Calculated properties

With PBEsol, we obtain for Hf2Ta2C3 (space group I4/mmm) a minimum optical phonon frequency ω$_{min}$ at the Γ point (imaginary modes negative) of 123.1 cm-1, a basal-plane resistivity due to electron-phonon scattering at room temperature of 47.81 μΩ·cm, a phonon-induced electrical resistivity in the c direction at room temperature of 36.09 μΩ·cm, a dimensionless electron–phonon coupling λ$_{el}$-ph of 0.721 and an electron mean free path at room temperature of 3.510 nm. Calculations on SrPbTeO6 (space group P312) with MACE-MPA-0+D3(BJ) (machine-learned potential) yield a minimum optical phonon frequency ω$_{min}$ at the Γ point (imaginary modes negative) of 79.72 cm-1. With MACE-MPA-0 (machine-learned potential), we obtain for SnHfO$_{3}$ (space group R3m, rhombohedral) a minimum optical phonon frequency ω$_{min}$ at the Γ point (imaginary modes negative) of 111.5 cm-1. With r2SCAN, we obtain for MgCN$_{2}$ (space group R$\bar{3}$m, rhombohedral) (+1.5% shear strain between [11-20] and [1-100]) a minimum optical phonon frequency ω$_{min}$ at the Γ point (imaginary modes negative) of 257.2 cm-1, a direction-averaged optical dielectric constant of 3.208 and an isotropically averaged refractive index n(λ → ∞) of 1.791. With PBEsol, we obtain for CoNiCuSn2 (space group P3m1) a minimum optical phonon frequency ω$_{min}$ at the Γ point (imaginary modes negative) of 108.8 cm-1. With HSE06, we obtain for BaPdCdGa (space group R3m, rhombohedral) (-2% uniaxial strain along [0001]) a minimum optical phonon frequency ω$_{min}$ at the Γ point (imaginary modes negative) of 63.61 cm-1. Calculations on NiCu$_{3}$Ag$_{2}$ (space group P$\bar{3}$m1, trigonal) (+1% uniaxial strain along [0001]) with PBEsol yield a minimum optical phonon frequency ω$_{min}$ at the Γ point (imaginary modes negative) of 48.06 cm-1. Calculations on CsAlH$_{4}$ (space group F$\bar{4}$3m, cubic) with HSE06 yield a minimum optical phonon frequency ω$_{min}$ at the Γ point (imaginary modes negative) of -104.7 cm-1. Calculations on Ti$_{3}$Ag (space group Pm$\bar{3}$n, cubic) (-3% biaxial strain in the (001) plane, other dimensions held) with PET-OMat-S (machine-learned potential) yield a minimum optical phonon frequency ω$_{min}$ at the Γ point (imaginary modes negative) of 119.3 cm-1. Calculations on Rh$_{3}$Sn (space group I4/mmm, tetragonal) (-2% biaxial strain in the (100) plane) with PBEsol yield a minimum optical phonon frequency ω$_{min}$ at the Γ point (imaginary modes negative) of 145.0 cm-1. Calculations on TaRuIrCo (space group Pmmm, orthorhombic) with PBEsol yield a minimum optical phonon frequency ω$_{min}$ at the Γ point (imaginary modes negative) of 125.1 cm-1, a dimensionless electron–phonon coupling λ$_{el}$-ph of 0.370 and an electron mean free path at room temperature of 7.368 nm. Calculations on Cs$_{2}$KZrOH$_{5}$ (space group I4mm, tetragonal) (-1% uniaxial strain along [100]) with r2SCAN yield a minimum optical phonon frequency ω$_{min}$ at the Γ point (imaginary modes negative) of 57.05 cm-1, a direction-averaged optical dielectric constant of 3.003 and an isotropically averaged refractive index n(λ → ∞) of 1.733.